Calculated properties

Zn<sub>2</sub>ScPd<sub>2</sub> in C2/m, no. 12 by BEEF-vdW -> lowest q = 0 optical phonon frequency ν<sub>opt</sub> (minus sign if imaginary) 82.48 cm⁻¹
Sc<sub>2</sub>ZrPt<sub>3</sub> in Immm, no. 71 by HSE06 -> lowest q = 0 optical phonon frequency ν<sub>opt</sub> (minus sign if imaginary) 67.18 cm⁻¹
HfTa3C4 in Pm-3m by PET-OMat-S (machine-learned potential) (remark: without LO-TO splitting) -> highest Γ-point phonon frequency 631 cm⁻¹
RuRhZnSn in F-43m by optB88-vdW -> ΔE<sub>f</sub> -0.1 eV/atom
NbAuAl in I4mm by MACE-MPA-0 (machine-learned potential) -> shear modulus (VRH average) 60.75 GPa, polycrystalline Young's modulus (Hill) 163.0 GPa, total-energy difference E − E_P63/mmc -8.17 meV per atom, Hill-averaged Poisson ratio 0.342, polycrystalline P-wave velocity 4.860 km/s, isotropic aggregate V<sub>S</sub> 2.384 km/s
CdZn3S4 in Amm2, -1.6% biaxial strain in the (001) plane by PBEsol (remark: without LO-TO splitting) -> highest Γ-point phonon frequency 337 cm⁻¹
wurtzite-stannite Cu<sub>2</sub>CdSiSe<sub>4</sub>, +6.75% shear, axes [100] and [001] by SCAN0 -> theoretical lowest direct band-gap energy E<sub>dir</sub> 2.384 eV
AlB<sub>2</sub>N<sub>3</sub> in P3m1, no. 156, P = 10 GPa by r2SCAN (remark: without LO-TO splitting) -> highest Γ-point phonon frequency 1208 cm⁻¹
ZnAgCu in I4mm, no. 107 by LDA -> DOS near E<sub>F</sub> (about ±0.2 eV) 0.248 states/eV per atom
AuLiCuPSe<sub>4</sub> in I-4, no. 82 by r2SCAN -> theoretical band-gap energy 0.7 eV
cobalt monosilicide in Immm, no. 71, +3.38% shear, axes [010] and [001] by PBEsol -> DOS near E<sub>F</sub> (about ±0.2 eV) 0.568 states/eV per atom, Fermi-surface average of v<sub>F</sub> 2.869 10⁵ m/s, energy relative to the unstrained structure 5.730 meV per atom, shear component of the stress tensor 4.762 GPa
AgBC<sub>4</sub>PN<sub>3</sub> in R3m, no. 160 by r2SCAN -> hole effective mass (harmonic mean over directions) 2.235 mₑ, highest Gamma-point phonon wavenumber of the calculated cell 2316 cm⁻¹